First-principles data

Within r²SCAN, Co₃HfB (space group Pm-3m, no. 221) is found to have a lowest zone-center optical phonon frequency (negative if imaginary) of 129.3 cm^-1. Within PET-MAD-S 1.6 (machine-learned potential), AuLi₄NI₂ (space group Immm, no. 71) is found to have a lowest zone-center optical phonon frequency (negative if imaginary) of -57.66 cm^-1.